{"compound": "low-density non-crystalline InGaZnO4 (mass density 5.53 g/cm³)", "system": "O atom (bonded to 1 In, 1 Ga and 1 Zn; to 1 In, 1 Ga and 2 Zn without the defect; 2.24 Å from the defect) at interstitial H (charge +1; as a hydroxyl; nearest metals Zn at 2.4 Å, In at 2.6 Å, In at 2.7 Å, Ga at 2.9 Å and In at 3.4 Å)", "method": "HSE06 on r2SCAN geometries", "remark": "such values missed their lab check; a learned potential made the glass; includes a lasting rearrangement of the glass", "¹⁷O NMR quadrupolar coupling parameter C_Q [MHz]": -4.46}
{"compound": "amorphous 10:1:1 indium-gallium-zinc oxide", "system": "O atom (bonded to 3 In at 2.08 to 2.25 Å), defect-free, melt-quenched sample 4", "method": "HSE06 on r2SCAN geometries", "remark": "such values missed their lab check; a learned potential made the glass", "¹⁷O NMR quadrupolar coupling parameter C_Q [MHz]": 3.96}
{"compound": "amorphous 1:2:1 indium-gallium-zinc oxide", "system": "O atom (bonded to 1 In and 2 Ga; to 2 In and 2 Ga without the defect; 3.16 Å from the defect) at an O vacancy (charge +2; the missing O was bonded to 3 In; nearest metals In at 2.3 Å, In at 2.5 Å, In at 2.7 Å, Ga at 3.3 Å and Ga at 3.9 Å)", "method": "HSE06 on r2SCAN geometries", "remark": "such values missed their lab check; a learned potential made the glass", "¹⁷O NMR quadrupolar coupling parameter C_Q [MHz]": 3.42}
{"compound": "amorphous In-Zn oxide (In:Zn = 2:1)", "system": "O atom (bonded to 1 In and 3 Zn at 1.88 to 2.25 Å), defect-free, quenched sample 2", "method": "r²SCAN", "remark": "such values missed their lab check; a learned potential made the glass", "¹⁷O NMR quadrupolar coupling parameter C_Q [MHz]": 2.24, "quadrupolar asymmetry": 0.65}
{"compound": "amorphous 4:2:3 indium-gallium-zinc oxide", "system": "O atom (bonded to 2 In and 2 Ga; 3.32 Å from the defect) at interstitial H (charge -1; as H on metal; nearest metals In at 1.8 Å, In at 2.2 Å, Zn at 2.4 Å, In at 2.5 Å and In at 3.1 Å)", "method": "HSE06 on r2SCAN geometries", "remark": "such values missed their lab check; a learned potential made the glass; usually not the lowest form at this charge", "¹⁷O NMR quadrupolar coupling parameter C_Q [MHz]": -2.35}
{"compound": "amorphous 1:3:2 indium-gallium-zinc oxide", "system": "O atom (bonded to 1 In, 2 Ga and 1 Zn; 3.67 Å from the defect) at an O vacancy (charge +2; the missing O was bonded to 2 In, 1 Ga and 1 Zn; nearest metals In at 2.1 Å, Ga at 2.2 Å, Zn at 2.5 Å, Zn at 3.6 Å and In at 3.6 Å)", "method": "LAK on r2SCAN geometries", "remark": "such values missed their lab check; a learned potential made the glass", "¹⁷O NMR quadrupolar coupling parameter C_Q [MHz]": 2.41}
{"compound": "amorphous 2:2:1 indium-gallium-zinc oxide", "system": "O atom (bonded to 1 In, 1 Ga and 2 Zn at 1.91 to 2.15 Å), defect-free, melt-quenched sample 8", "method": "r²SCAN", "remark": "such values missed their lab check; a learned potential made the glass", "¹⁷O NMR quadrupolar coupling parameter C_Q [MHz]": -3.49, "quadrupolar asymmetry": 0.83}